monoclinic HfO2 (P21/c), Ba on Hf's site next to Ba on Hf's site, charge -1, spin 1/2, about C1 symmetry, nucleus: Ba with 9 O at 2.35 to 3.32 Å, part of the defect, 2.57 Å from the atom with the most spin by HSE06 (remark: this charge is never the stable one) → Ba-137 NQCC -103 MHz, EFG asymmetry parameter η 0.85, Voronoi spin population of the atom -0.003 electrons, integrated d spin density inside the atomic PAW sphere -0.003 electrons